r²SCAN+D4 run on RaHf in P4/nmm finished: E_f = 0.6 eV per atom
r2SCAN run on Ga2Rh3Sc in Cmmm finished: calculated band-gap energy = 0.0 eV
r2SCAN run on HHfIr3 in P4/mmm finished: compression modulus = 294 GPa
r²SCAN, of the electrons alone, at long wavelengths run on Pb4MgSeS4 in P3m1 finished: n_max − n_min = 0.231, index of refraction = 3.104